Simulation summary

r2SCAN meta-GGA predicts that C replacing O, plus added F, near the interface of an amorphous HfO₂ layer on amorphous In₂O₃ (at a depth of 2.3 Å in amorphous In₂O₃ from interface 1) (remark: one site in one model; includes a wider rearrangement of the stack; a lower state of another sort isn't counted; an unsure charge correction; not checked against measurements) has a binding energy (positive if bound) relative to interstitial F 5.8 Å into the amorphous In2O3 (Fermi level at the VBM of amorphous In2O3) of 0.82 eV, a binding energy (positive if bound) relative to interstitial F 5.8 Å into the amorphous In2O3 (Fermi level at mid-gap of amorphous In2O3) of 0.82 eV and a binding energy (positive if bound) relative to interstitial F 5.8 Å into the amorphous In2O3 (Fermi level at the CBM of amorphous In2O3) of 0.82 eV.